Computed values

Within HSE06, the (001) surface of KYGeS4 (P21) (ending in K over S, from the bulk band edges) is found to have a CBM depth below vacuum of 1.27 eV.